Simulation summary

LAK run on ordered BSi6.5Sn7.5 [Cm], close pair finished: theoretical widest band gap in the vicinity of the Fermi level = 0.851 eV, theoretical energy separation between the highest filled and lowest empty states = 0.000 eV
DFT (LDA) run on GeBi2Sb2Te7 [P3m1], neutral Te monovacancy (site 7 of 7), 48-atom cell finished: theoretical widest band gap in the vicinity of the Fermi level = 0.279 eV, theoretical energy separation between the highest filled and lowest empty states = 0.279 eV